Q: What does MS0 give for CsCl-type caesium bromide?
A: The mean atomic volume is 41 Å3/atom.

Q: What does HSE06 hybrid DFT give for MgAlInSnO6 (R3)?
A: The conduction-band effective mass is 0.29 m0.

Task: estimate the r2SCAN+D3(BJ) result for GaAlSe3 (Cmc21) (+1.2% equibiaxial strain in (010)).
Answer: conduction-band effective mass 0.41 m0

Q: What does r2SCAN meta-GGA give for Mg3Al2P4 (C2/c) (at 3 GPa)?
A: The computed lowest direct bandgap is 1.827 eV.

Q: What does HSE06+D3 give for dry ice (carbon dioxide) (+1.5% strain applied along the [110] axis)?
A: The conduction-band effective mass is 0.71 m0.

Task: estimate the SevenNet-0 (machine-learned potential) result for YAlB2O6 (R-3).
Answer: bulk modulus 155 GPa

Q: What does MACE-MPA-0 (machine-learned potential) give for FeCo2Ni9 (P4/mmm) (at 4 GPa)?
A: The c44 is 149.7 GPa, the ν_H is 0.297, the polycrystalline longitudinal elastic wave velocity v_l is 6.607 km s⁻¹, the transverse sound velocity v_t of the polycrystalline aggregate is 3.553 km s⁻¹ and the Debye temperature derived from elastic moduli is 533.6 K.

Q: What does PBEsol+D3(BJ) give for LaAuCuGa2 (P4/nmm) (remark: doubtful: it includes the strain energy of another functional's geometry)?
A: The formation enthalpy is -0.6 eV/atom.